First-principles data

r2SCAN+rVV10 and r2SCAN gives Cd3Te2Se (Cc) a largest longitudinal e of 0.15 C/m², a largest longitudinal d of 3.7 pC/N, a largest shear d of 6.5 pC/N, a size of hydrostatic d of 0.1 pC/N, a largest longitudinal g of 39.7 mV m/N and a largest thickness coupling k2 of 0.3 %.

r2SCAN+rVV10 and r2SCAN gives AgHoTe2 (P-42_1m) a largest longitudinal e of 0.31 C/m², a largest longitudinal d of 4.2 pC/N, a largest shear d of 14.5 pC/N, a size of hydrostatic d of 0.0 pC/N, a largest longitudinal g of 26.5 mV m/N and a largest thickness coupling k2 of 0.7 %.

r2SCAN predicts that AlCa3Na3P4 (P6_3mc) has a largest longitudinal e of 0.46 C/m², a largest longitudinal d of 6.4 pC/N, a largest shear d of 8.3 pC/N, a size of hydrostatic d of 0.5 pC/N, a largest longitudinal g of 47.5 mV m/N and a largest thickness coupling k2 of 1.7 %.

r2SCAN predicts that CuY3SiSe7 (P6_3) has a largest longitudinal e of 1.57 C/m², a largest longitudinal d of 48.7 pC/N, a largest shear d of 53.3 pC/N, a size of hydrostatic d of 13.0 pC/N, a largest longitudinal g of 199 mV m/N and a largest thickness coupling k2 of 19.3 %.

r2SCAN gives Bi7O5F11 (C2) a largest longitudinal e of 0.13 C/m², a largest longitudinal d of 3.4 pC/N, a largest shear d of 16.9 pC/N, a size of hydrostatic d of 1.4 pC/N, a largest longitudinal g of 10.7 mV m/N and a largest thickness coupling k2 of 0.1 %.

r2SCAN gives TaMg2N3 (Cmc2_1) a largest longitudinal e of 1.56 C/m², a largest longitudinal d of 24.5 pC/N, a largest shear d of 27.9 pC/N, a size of hydrostatic d of 6.0 pC/N, a largest longitudinal g of 175 mV m/N and a largest thickness coupling k2 of 15.4 %.

r2SCAN gives RhMnTiSi (F-43m) a largest longitudinal e of 0.70 C/m², a largest longitudinal d of 2.8 pC/N, a largest shear d of 4.8 pC/N, a size of hydrostatic d of 0.0 pC/N, a largest longitudinal g of 5.9 mV m/N and a largest thickness coupling k2 of 0.3 %.

r2SCAN gives ordered Mg0.4Cd0.2Zn0.4S (I-4m2) a largest longitudinal e of 0.30 C/m², a largest longitudinal d of 4.4 pC/N, a largest shear d of 8.5 pC/N, a size of hydrostatic d of 0.0 pC/N, a largest longitudinal g of 62.5 mV m/N and a largest thickness coupling k2 of 1.1 %.

r2SCAN predicts that Ag6SeSF2 (P1) has a largest longitudinal e of 0.42 C/m², a largest thickness coupling k2 of 2.2 % and a largest clamped film e31f of 0.84 C/m².

r2SCAN+U and HSE06 gives WOF3 (P2_12_12_1) a largest longitudinal e of 0.06 C/m², a largest longitudinal d of 0.7 pC/N, a largest shear d of 2.7 pC/N, a size of hydrostatic d of 0.0 pC/N, a largest longitudinal g of 8.7 mV m/N and a largest thickness coupling k2 of 0.1 %.

r2SCAN gives ordered Ge0.125Si0.875O2 (P3_121) a largest longitudinal e of 0.18 C/m², a largest longitudinal d of 2.8 pC/N, a largest shear d of 5.6 pC/N, a size of hydrostatic d of 0.0 pC/N, a largest longitudinal g of 67.0 mV m/N and a largest thickness coupling k2 of 1.0 %.

r2SCAN gives orthorhombic SnZnN2 (Pna2_1) a largest longitudinal e of 0.94 C/m², a largest longitudinal d of 5.0 pC/N, a largest shear d of 7.1 pC/N, a size of hydrostatic d of 0.1 pC/N, a largest longitudinal g of 40.2 mV m/N and a largest thickness coupling k2 of 2.6 %.

r2SCAN gives benitoite-type ZrBaSi3O9 a largest longitudinal e of 0.17 C/m², a largest longitudinal d of 1.6 pC/N, a largest shear d of 3.3 pC/N, a size of hydrostatic d of 0.0 pC/N, a largest longitudinal g of 20.9 mV m/N and a largest thickness coupling k2 of 0.2 %.

r2SCAN gives CaCO3 (P321) a largest longitudinal e of 0.10 C/m², a largest longitudinal d of 4.9 pC/N, a largest shear d of 18.7 pC/N, a size of hydrostatic d of 0.0 pC/N, a largest longitudinal g of 58.0 mV m/N and a largest thickness coupling k2 of 0.1 %.

r2SCAN and HSE06 gives CuGd3SiS7 (P6_3) a largest longitudinal e of 1.22 C/m², a largest longitudinal d of 21.5 pC/N, a largest shear d of 24.9 pC/N, a size of hydrostatic d of 3.3 pC/N, a largest longitudinal g of 117 mV m/N and a largest thickness coupling k2 of 8.9 %.

r2SCAN predicts that AgMgP (F-43m) has a largest longitudinal e of 0.25 C/m², a largest longitudinal d of 3.3 pC/N, a largest shear d of 5.7 pC/N, a size of hydrostatic d of 0.0 pC/N, a largest longitudinal g of 18.2 mV m/N and a largest thickness coupling k2 of 0.3 %.

r2SCAN+rVV10 and r2SCAN gives CdHg2S3 (Cmc2_1) a largest longitudinal e of 0.67 C/m², a largest longitudinal d of 16.4 pC/N, a largest shear d of 27.0 pC/N, a size of hydrostatic d of 1.3 pC/N, a largest longitudinal g of 101 mV m/N and a largest thickness coupling k2 of 3.3 %.

r2SCAN predicts that Ba3Pb2(BO3)3Cl (C2221) has a largest longitudinal e of 0.07 C/m², a largest longitudinal d of 0.9 pC/N, a largest shear d of 5.6 pC/N, a size of hydrostatic d of 0.0 pC/N, a largest longitudinal g of 7.1 mV m/N and a largest thickness coupling k2 of 0.0 %.

r2SCAN gives ferroelectric RbH2PO4 (Fdd2) a largest longitudinal e of 0.05 C/m², a largest longitudinal d of 2.0 pC/N, a largest shear d of 3.5 pC/N, a size of hydrostatic d of 1.6 pC/N, a largest longitudinal g of 47.2 mV m/N and a largest thickness coupling k2 of 0.1 %.

r2SCAN+rVV10 and r2SCAN gives TlSbP2S6 (P2_1) a largest longitudinal e of 0.41 C/m², a largest longitudinal d of 15.7 pC/N, a largest shear d of 24.3 pC/N, a size of hydrostatic d of 14.3 pC/N, a largest longitudinal g of 124 mV m/N and a largest thickness coupling k2 of 4.2 %.

r2SCAN gives ordered Sr2.5Ca0.5AlO4F (Fmm2) a largest longitudinal e of 0.34 C/m², a largest longitudinal d of 2.6 pC/N, a largest shear d of 4.1 pC/N, a size of hydrostatic d of 0.5 pC/N, a largest longitudinal g of 18.2 mV m/N and a largest thickness coupling k2 of 0.5 %.

r2SCAN predicts that RuFeTiSi (F-43m) has a largest longitudinal e of 0.02 C/m², a largest longitudinal d of 0.1 pC/N, a largest shear d of 0.2 pC/N, a size of hydrostatic d of 0.0 pC/N, a largest longitudinal g of 0.2 mV m/N and a largest thickness coupling k2 of 0.0 %.

r2SCAN predicts that K3V(O2)4 (I-42m) has a largest longitudinal e of 0.27 C/m², a largest longitudinal d of 8.6 pC/N, a largest shear d of 30.1 pC/N, a size of hydrostatic d of 0.0 pC/N, a largest longitudinal g of 104 mV m/N and a largest thickness coupling k2 of 1.5 %.

r2SCAN predicts that NaS2 (I-42d) has a largest longitudinal e of 0.04 C/m², a largest shear d of 4.8 pC/N, a size of hydrostatic d of 0.0 pC/N, a largest thickness coupling k2 of 0.1 %, a largest shear thickness coupling k2 of 0.2 % and a largest clamped film e31f of 0.06 C/m².

r2SCAN+rVV10 and r2SCAN predicts that ordered Ba3As0.5P1.5 (R3) has a largest longitudinal e of 0.12 C/m², a largest longitudinal d of 5.4 pC/N, a largest shear d of 6.0 pC/N, a size of hydrostatic d of 2.6 pC/N, a largest longitudinal g of 35.9 mV m/N and a largest thickness coupling k2 of 0.3 %.

r2SCAN+rVV10 and PBEsol+U predicts that Fe2BaSe3 (Pm) has a largest longitudinal e of 0.33 C/m², a largest longitudinal d of 8.4 pC/N, a size of hydrostatic d of 4.9 pC/N, a largest thickness coupling k2 of 0.9 %, a largest clamped film e31f of 0.18 C/m² and a largest harvesting figure of 0.2 GPa.

r2SCAN gives half-Heusler ScPtSb (F-43m) a largest longitudinal e of 0.12 C/m², a largest longitudinal d of 0.9 pC/N, a largest shear d of 1.5 pC/N, a size of hydrostatic d of 0.0 pC/N, a largest longitudinal g of 5.2 mV m/N and a largest thickness coupling k2 of 0.0 %.

r2SCAN+rVV10 and r2SCAN predicts that ZrMgBa2S5 (Cmc2_1) has a largest longitudinal e of 0.52 C/m², a largest longitudinal d of 10.4 pC/N, a largest shear d of 10.4 pC/N, a size of hydrostatic d of 5.3 pC/N, a largest longitudinal g of 83.7 mV m/N and a largest thickness coupling k2 of 3.3 %.

r2SCAN gives BeLiKF4 (P6_3) a largest longitudinal e of 0.21 C/m², a largest longitudinal d of 3.5 pC/N, a largest shear d of 4.7 pC/N, a size of hydrostatic d of 0.1 pC/N, a largest longitudinal g of 80.5 mV m/N and a largest thickness coupling k2 of 1.2 %.

r2SCAN and HSE06 gives CoLi2GeS4 (Pc) a largest longitudinal e of 0.19 C/m², a largest longitudinal d of 3.6 pC/N, a largest shear d of 5.8 pC/N, a size of hydrostatic d of 0.5 pC/N, a largest longitudinal g of 56.4 mV m/N and a largest thickness coupling k2 of 0.7 %.

r2SCAN+rVV10 and r2SCAN gives 4H-PbI2 a largest longitudinal e of 0.06 C/m², a largest longitudinal d of 4.3 pC/N, a largest shear d of 11.1 pC/N, a size of hydrostatic d of 0.3 pC/N, a largest longitudinal g of 32.5 mV m/N and a largest thickness coupling k2 of 0.1 %.

r2SCAN gives ZnAg2SiO4 (I-4) a largest longitudinal e of 0.38 C/m², a size of hydrostatic d of 0.0 pC/N, a largest longitudinal g of 160 mV m/N, a largest thickness coupling k2 of 1.1 %, a largest shear thickness coupling k2 of 17.2 % and a largest clamped film e31f of 0.75 C/m².